Calculated properties

With DFT-LDA, we obtain for Al3InP4 in P-43m (remark: without LO-TO splitting) a highest phonon wavenumber at q = 0 (without LO–TO splitting) of 431 cm⁻¹.

Calculations on AlScO3 in P3m1 with MACE-MPA-0 (machine-learned potential) (remark: without LO-TO splitting) yield a highest phonon wavenumber at q = 0 (without LO–TO splitting) of 723 cm⁻¹.